Computed values

Calculations on the (10-10) surface of aluminum nitride (AlN) (10.8 Å thick film) with SCAN yield an electron affinity χ of 2.77 eV. Experimentally, AlN (P63mc) has an electron affinity of 1.9 eV.
Calculations on ScAlSb<sub>2</sub> (scandium aluminum antimonide) (space group #160) with PBE yield a calculated band-gap energy of 0.84 eV.